Computed values

1. gas-phase dissociative ionization e⁻ + BCl2(StBu) → BCl(StBu) + Cl⁺ + 2 e⁻: PBE0-D3(BJ)//ωB97X-D3(BJ) (remark: not checked against measurements) thermochemical threshold at 0 K 17.83 eV
2. gas-phase reaction ZnCl(Me-amd) → ZnCl + Me-amd, Me-amd: N,N'-dimethylacetamidinato: a collision-limit estimate on r2SCAN-D4//PBE0-D3(BJ) (remark: not checked against measurements) log10 of an upper bound on the high-pressure rate constant in s⁻¹ at 200 °C -18.9, log10 of an upper bound on the high-pressure rate constant in s⁻¹ at 300 °C -12.4, log10 of an upper bound on the high-pressure rate constant in s⁻¹ at 400 °C -7.8
3. gaseous Rh(CO)4, name: tetracarbonylrhodium: ωB97M-V//ωB97X-D3(BJ) proportion of Rh 4d character in the extra electron's orbital in the optimised anion structure 48 %, proportion of C 2p character in the extra electron's orbital in the optimised anion structure 22 %, proportion of O 2p character in the extra electron's orbital in the optimised anion structure 13 %, proportion of C 2s character in the extra electron's orbital in the optimised anion structure 12 %, fraction of the relaxed anion's excess-electron orbital outside the occupied free-atom shells 5 %, RMS orbital radius of the additional electron in the relaxed negative ion 1.8 angstrom
4. zinc-blende GaSb in F-43m: PBEsol (partly with r2SCAN force constants) + 3- and 4-phonon and isotope scattering (remark: not checked against measurements; the host's gap nearly or wholly closes in this functional) ⟨τph⁻¹⟩ (0.5 THz, 300 K) 2.0 ns⁻¹, ⟨τph⁻¹⟩ (1 THz, 300 K) 3.6 ns⁻¹, ⟨τph⁻¹⟩ (1.5 THz, 300 K) 24 ns⁻¹, ⟨τph⁻¹⟩ (2 THz, 300 K) 53 ns⁻¹, ⟨τph⁻¹⟩ (3 THz, 300 K) 99 ns⁻¹